First-principles data

According to PET-OMAD-S (machine-learned potential), SiO$_{2}$ (space group P6$_{3}$22, no. 182) (+0.8% uniaxial strain along [0001]) has a lowest Γ-point phonon frequency excluding acoustic modes (imaginary reported as negative) of 17.74 cm-1.

At the r2SCAN+rVV10 level, HfSn$_{2}$S$_{6}$ (space group R-3, no. 148) shows an effective mass of electrons of 0.49 m_0.

According to DFT-PBEsol, PtPd$_{3}$ (space group Cmmm, no. 65) has an electron-phonon coupling strength λ of 0.356 and an electronic mean free path at T = 300 K of 6.726 nm.

According to PET-OMAD-S (machine-learned potential), LiIrTe2 (space group P-3m1) has a bulk modulus of 51 GPa.

At the DFT-r2SCAN level, Ti2Cu2C (space group R-3m) shows a crystal density of 6.050 g cm⁻³, a mean nearest-neighbour (NN) spacing of 2.233 Å, a length of lattice vector a of 3.022 Å, a cell parameter along the c axis of 24.45 Å and a mean Cu-site bond distance (CN = 13) of 2.831 Å.

At the RPA@r2SCAN level, Ti$_{4}$V (space group I4/m, no. 87) shows a heat of formation of 0.11 eV per atom.

According to DFT-r2SCAN, LiO (space group P4$_{2}$/mnm, no. 136) (-1.6% uniaxial strain along [100]) has a lowest Γ-point phonon frequency excluding acoustic modes (imaginary reported as negative) of 124.9 cm-1.

At the DFT-r2SCAN level, CsRbLiInH$_{6}$ (space group P3m1, no. 156) (-1.6% biaxial strain in the (0001) plane) shows an energy relative to the unstrained structure of 1.331 meV/atom and an average of the two in-plane principal stresses (tension taken as positive) of -0.808 GPa.